First-principles data

Within DFT (PBE), cubic praseodymium dihydride (PrH<sub>2</sub>) [Fm-3m] is found to have a ρ of 5.52 g/cm3, an energy relative to competing phases of -20 meV per atom and a D(E<sub>F</sub>) of 0.28 per eV per atom. Experimentally, PrH2 (Fm-3m) has a density of 5.65 g/cm³.
Within DFT (PBE), orthorhombic RhCe [Cmcm] is found to have a ρ of 9.19 g/cm3, an energy relative to competing phases of -90 meV per atom, a cohesive energy per atom of 5.80 eV/atom and a D(E<sub>F</sub>) of 1.85 per eV per atom.
Within scattering in proportion to the density of states in r2SCAN with spin-orbit coupling, orthorhombic CuK<sub>2</sub>Sb [Cmcm] (temperature: 300, doping: 18) is found to have an n-type Seebeck coefficient S at 10¹⁸ cm⁻³ and 300 K (DOS-proportional scattering) of -355 μV K⁻¹ and a S (p = 10¹⁸ cm⁻³, T = 300 K, τ⁻¹ ∝ DOS) of 492 μV K⁻¹.
Within r2SCAN meta-GGA, monoclinic NiSr<sub>2</sub>H<sub>4</sub> [C2/c] (gap: HSE06, wavelength: 480, thickness: 500) is found to have a calculated E<sub>P</sub> at the smallest direct gap of 0.11 eV.
Within r2SCAN meta-GGA, cubic YLuF<sub>6</sub> [Fm-3m] is found to have a calculated band gap E<sub>g</sub> of 6.92 eV.
tetragonal thallium indium diselenide [I4/mcm] was studied in HSE06 hybrid DFT, where its calculated smallest direct gap equals 1.21 eV. As measured, it has a smallest direct gap of 1.36 eV (TlSe type, single crystal, forbidden direct transition fit, optical absorption).
Ca3V2N5 [I4/mmm] was studied in r2SCAN meta-GGA, where its mean atomic volume equals 13.5 Å3/atom.
Within LDA against the same structure, molybdite (molybdenum(VI) oxide) (compare: structure) is found to have a ΔE (LDA) relative to the lower-lying structure reported for this attempt of 47 meV per atom.
Within r2SCAN meta-GGA, Ti3Re3Si2B [P3] is found to have a net magnetization of 0.00 μB/atom.
Within r2SCAN meta-GGA, TlPdF3 [Pm-3m] is found to have a largest atomic magnetic moment of 1.23 μ_B and a net magnetization of 0.00 T.
Within r2SCAN meta-GGA, LaGdO3 [P21/c] is found to have a largest atomic magnetic moment of 6.84 μ_B, a net magnetization of 0.00 T and a FM stabilisation energy against the most favourable competing order of -2 meV per magnetic atom.
Within r2SCAN meta-GGA, orthorhombic AgF<sub>4</sub> [Fdd2] is found to have a mean atomic volume of 13.4 Å3/atom.
Within HSE06+D3, CsTlO2 [R-3m] is found to have a mean atomic volume of 17.4 Å3/atom.
tetragonal ZnCo<sub>2</sub>Mn<sub>2</sub> [P4<sub>1</sub>2<sub>1</sub>2] was studied in r2SCAN meta-GGA, where its mean atomic volume equals 12.8 Å3/atom.
Within r2SCAN meta-GGA, rhombohedral PbK<sub>8</sub> [R-3] is found to have a net magnetization of 0.00 μB/atom.
Within r2SCAN meta-GGA, L21 Rh<sub>2</sub>MnHf (NM calculation) is found to have a formation enthalpy of -0.03 eV/atom.
Within r2SCAN meta-GGA, triclinic MgK<sub>4</sub>Te<sub>3</sub>O<sub>12</sub> [P1] is found to have a net magnetization of 0.00 μB/atom.
Within r2SCAN meta-GGA, orthorhombic VHgNaO<sub>4</sub> [Cmcm] is found to have a formation enthalpy of -1.90 eV/atom.
Within r2SCAN meta-GGA, orthorhombic AlLiSiO<sub>4</sub> [I2<sub>1</sub>2<sub>1</sub>2<sub>1</sub>] is found to have a formation enthalpy of -2.98 eV/atom. Experiment gives AlLiSiO4 (eucryptite) a formation enthalpy of -2123.3 kJ/mol (298.15 K).
Within r2SCAN meta-GGA, Mg2MnH7 [Cmcm] is found to have a mean atomic volume of 7.2 Å3/atom.
VRh [P4/mmm] was studied in r2SCAN meta-GGA, where its bulk modulus B<sub>0</sub> equals 254 GPa.
tetragonal Au<sub>2</sub>KFrCl<sub>6</sub> [I-4m2] was studied in HSEsol, where its formation enthalpy equals -1.08 eV/atom.
NaLaO2 [Pnma] was studied in r2SCAN meta-GGA, where its net magnetization equals 0.00 μB/atom.
orthorhombic bromine chloride (BrCl) [Cmcm] (NM calculation) was studied in r2SCAN+rVV10, where its mean atomic volume equals 28.1 Å3/atom.